formula	space group	case	functional	remark	substitution energy [eV]
GeSi7	I-42m	Al substituting for Si (site 2 of 3), 1 in 28	r²SCAN+rVV10	doubtful: it includes the strain energy of another functional's geometry	1.0
TiTaRu2	Cmmm	Hf at the Ti position (site 2 of 2), sublattice concentration 1/6	PBEsol	-	0.2
TaMo4Se10	P1	W at the Mo position (site 3 of 4), sublattice concentration 1/8	r²SCAN+D3(BJ)	doubtful: it includes the strain energy of another functional's geometry	0.4
BaPd2P2	Cmme	Ni substituting for Pd (4-fold site), 1 in 12	r²SCAN	-	0.4
RhCoNi4Al6	Pmm2	Au at the Ni position (site 4 of 4), sublattice concentration 1/8	r²SCAN	-	1.1
triclinic CaGe2O5	-	Cu at the Ge position (site 3 of 3), sublattice concentration 1/8	SevenNet-l3i5 (machine-learned potential)	-	5.6
Ta4Nb5	P-3m1	Mn substituting for Ta (next to 8 Nb), 1 in 16	r²SCAN+rVV10	doubtful: it includes the strain energy of another functional's geometry	0.5
Cu2Nb8O21	C2/m	Ge at the O position (site 3 of 8), sublattice concentration 1/21	r²SCAN	-	8.3
ZnHfN2	P3m1	Si at the N position (6-fold site), sublattice concentration 1/18	PBEsol	-	4.3
ZrMoN2	R-3	Sc at the Zr position (site 2 of 2), sublattice concentration 1/12	HSE06	-	-0.1
TaCuAl6	P4/mmm	Mn at the Cu position, sublattice concentration 1/4	r²SCAN	-	-1.0
Al7N4P3	Cm	Se at the P position (site 3 of 3), sublattice concentration 1/6	r²SCAN	-	0.5
Ba2CuZnO4	P4/mmm	B at the Zn position, sublattice concentration 1/4	optPBE-vdW	doubtful: it includes the strain energy of another functional's geometry	-2.3
IrSn2	Fm-3m	In substituting for Sn, 1 in 16	AM05	doubtful: it includes the strain energy of another functional's geometry	0.2
Cs3RbCu2P2	Pm	Si at the P position (10-fold site), sublattice concentration 1/8	r²SCAN	-	2.1
V4Co5Sb5	I-4	Mo at the vanadium position, sublattice concentration 1/8	LDA	doubtful: it includes the strain energy of another functional's geometry	0.8
Co2NiAgAl4	C2/m	Zn at the Co position, sublattice concentration 1/8	PBEsol	-	1.4
α-cristobalite germanium(IV) oxide	P4_12_12	In at the Ge position, sublattice concentration 1/8	r²SCAN+D3(BJ)	-	3.4
ZrIrSn	P-62c	Mn substituting for Ir (10-fold site), 1 in 12	SCAN+rVV10	doubtful: it includes the strain energy of another functional's geometry	2.6
In3Ga2N5	Imm2	Sb at the N position (site 3 of 3), sublattice concentration 1/15	SevenNet-l3i5 (machine-learned potential)	-	3.5
ZnIn2SnAs4	I-42m	Te substituting for As, 1 in 16	MACE-MPA-0 (machine-learned potential)	-	0.1
MnGa2S3Te	P1	Ti at the Ga position (site 1 of 2), sublattice concentration 1/10	PBEsol	-	-0.6
Ga2Te5	I4/m	Rh substituting for Ga, 1 in 8	WC	doubtful: it includes the strain energy of another functional's geometry	1.3
Ge2As2Te5	P-3m1	Ir substituting for Ge, 1 in 8	r²SCAN+rVV10	-	0.3